{"formula": "orthorhombic CoFeNi", "sg": "Imm2", "case": "(010) facet, 8.8 Å thin film", "xc": "DFT (PBEsol)", "specific surface energy [J/m²]": 2.80}
{"formula": "trigonal ordered In0.75Ga0.25Se", "sg": "P3m1", "case": "Cl_{Se} defect (site 1 of 4), 1 in every 16 substituted", "xc": "DFT-LDA", "remark": "doubtful", "total magnetic moment per cell [μ_B]": 0.415, "largest atomic spin magnetic moment [μ_B]": 0.027}
{"formula": "NiAs-type STi", "case": "(10-10) facet, 11.0 Å thin film", "xc": "DFT (PBE)", "WF [eV]": 3.97}
{"formula": "monoclinic PtS4Sn", "sg": "P2/m", "case": "two-dimensional crystal, 1-layer slab", "xc": "rev-vdW-DF2", "cleavage energy Ecl [J/m²]": 0.37}
{"formula": "trigonal AsO6PbSb", "sg": "P312", "case": "(11-20) facet, 7.8 Å thin film", "xc": "HSE06@PBE", "theoretical lowest direct bandgap [eV]": 4.190}
{"formula": "tetragonal Al2CuRh", "sg": "P4/mmm", "case": "(110) facet, 8.4 Å thin film", "xc": "RPBE", "remark": "doubtful: it includes the strain energy of another functional's geometry", "specific surface energy [J/m²]": 1.32}
{"formula": "monoclinic GeSSeSn", "sg": "Pm", "xc": "optB88-vdW", "volume [Å^3/atom]": 26.2}
{"formula": "hexagonal Al3Ni2PdY3", "sg": "P-6", "xc": "DFT (PBE)", "E_f [eV atom⁻¹]": -0.71}